First-principles data

A Ga atom (bonded to 4 O; 2.86 Å from the defect) at an O vacancy (charge +2; the missing O was bonded to 1 Ga and 2 Zn; nearest metals Zn at 2.5 Å, Zn at 2.5 Å, Ga at 2.9 Å, Ga at 3.1 Å and Ga at 3.4 Å) in amorphous gallium-zinc oxide (1:2 Ga:Zn) was studied in r²SCAN (remark: not checked against measurements; a learned potential made the glass; includes a lasting rearrangement of the glass; without the cell's charged background, about 0.2 eV higher per unit of positive charge; with the core hole its sign may differ), where its initial-state ΔBE(Ga 1s) vs. the Ga mean in the defect-free film equals 0.36 eV and its initial-state ΔBE(Ga 1s) vs. the same atom without the defect equals 0.62 eV. A Ga atom (bonded to 4 O; 2.29 Å from the defect) at interstitial H (charge +1; as a hydroxyl; nearest metals Ga at 2.3 Å, In at 2.5 Å, Ga at 2.7 Å, Ga at 2.8 Å and In at 3.1 Å) in amorphous indium-gallium oxide (1:2 In:Ga) was studied in r²SCAN (remark: not checked against measurements; a learned potential made the glass; without the cell's charged background, about 0.2 eV higher per unit of positive charge; with the core hole its sign may differ), where its initial-state ΔBE(Ga 1s) vs. the Ga mean in the defect-free film equals 0.32 eV and its initial-state ΔBE(Ga 1s) vs. the same atom without the defect equals 0.18 eV. Within r²SCAN, a Ga atom (bonded to 4 O; 3.73 Å from the defect) at interstitial H (charge +1; as a hydroxyl; nearest metals In at 2.4 Å, In at 2.8 Å, Zn at 2.8 Å, In at 2.8 Å and In at 2.9 Å) in In-Ga-Zn oxide (amorphous, 3:1:1 metal atomic ratio) (remark: not checked against measurements; a learned potential made the glass; without the cell's charged background, about 0.2 eV higher per unit of positive charge; with the core hole its sign may differ) is found to have an initial-state ΔBE(Ga 1s) vs. the Ga mean in the defect-free film of 0.29 eV and an initial-state ΔBE(Ga 1s) vs. the same atom without the defect of -0.03 eV. A Ga atom (bonded to 5 O; to 6 O without the defect; 3.97 Å from the defect) at an O vacancy (charge +2; the missing O was bonded to 1 In, 1 Ga and 1 Zn; nearest metals In at 2.1 Å, Zn at 2.2 Å, Ga at 2.4 Å, Zn at 2.9 Å and Zn at 3.0 Å) in InGaZnO4 in the amorphous phase was studied in r²SCAN (remark: not checked against measurements; a learned potential made the glass; without the cell's charged background, about 0.2 eV higher per unit of positive charge; with the core hole its sign may differ), where its initial-state ΔBE(Ga 1s) vs. the Ga mean in the defect-free film equals 0.13 eV and its initial-state ΔBE(Ga 1s) vs. the same atom without the defect equals 0.21 eV. Within r²SCAN, a Ga atom (bonded to 4 O; 2.85 Å from the defect) at an O vacancy (charge 0; the missing O was bonded to 3 Ga; nearest metals Ga at 1.5 Å, Ga at 1.7 Å, Ga at 2.0 Å, Ga at 2.8 Å and Ga at 3.1 Å) in Ga2O3 in the amorphous phase (remark: not checked against measurements; a learned potential made the glass; with the core hole its sign may differ) is found to have an initial-state ΔBE(Ga 1s) vs. the Ga mean in the defect-free film of 1.03 eV and an initial-state ΔBE(Ga 1s) vs. the same atom without the defect of 0.37 eV. Within r²SCAN, a Ga atom (bonded to 4 O; 3.93 Å from the defect) at an O vacancy (charge 0; the missing O was bonded to 2 In, 1 Ga and 1 Zn; nearest metals Zn at 1.8 Å, In at 1.8 Å, Ga at 2.3 Å, In at 2.6 Å and Zn at 3.3 Å) in amorphous In-Ga-Zn oxide (In:Ga:Zn = 1:3:6) (remark: not checked against measurements; a learned potential made the glass; it may ionize in a larger cell; with the core hole its sign may differ) is found to have an initial-state ΔBE(Ga 1s) vs. the Ga mean in the defect-free film of -0.21 eV and an initial-state ΔBE(Ga 1s) vs. the same atom without the defect of 0.22 eV. A Ga atom (bonded to 5 O; to 4 O without the defect; 3.66 Å from the defect) at interstitial H (charge -1; as H on metal; nearest metals Ga at 1.6 Å, Zn at 1.7 Å, Ga at 2.5 Å, Ga at 3.0 Å and In at 3.0 Å) in In-Ga-Zn oxide (amorphous, 2:3:1 metal atomic ratio) was studied in r²SCAN (remark: not checked against measurements; a learned potential made the glass; usually not the lowest form at this charge; includes a lasting rearrangement of the glass; without the cell's charged background, about 0.2 eV higher per unit of positive charge; with the core hole its sign may differ), where its initial-state ΔBE(Ga 1s) vs. the Ga mean in the defect-free film equals 0.27 eV and its initial-state ΔBE(Ga 1s) vs. the same atom without the defect equals 0.08 eV. A Ga atom (bonded to 4 O; 3.70 Å from the defect) at interstitial H (charge -1; as a hydroxyl; nearest metals In at 2.6 Å, In at 2.8 Å, In at 2.8 Å, In at 2.9 Å and Ga at 3.0 Å) in amorphous In-Ga oxide (In:Ga = 3:1) was studied in r²SCAN (remark: not checked against measurements; a learned potential made the glass; the structure isn't a minimum in HSE06; it may ionize in a larger cell; metals trap two of the electrons, and in HSE06 such forms are almost never as stable as charge +1; includes a lasting rearrangement of the glass; without the cell's charged background, about 0.2 eV higher per unit of positive charge; with the core hole its sign may differ), where its initial-state ΔBE(Ga 1s) vs. the Ga mean in the defect-free film equals -0.19 eV and its initial-state ΔBE(Ga 1s) vs. the same atom without the defect equals 0.07 eV.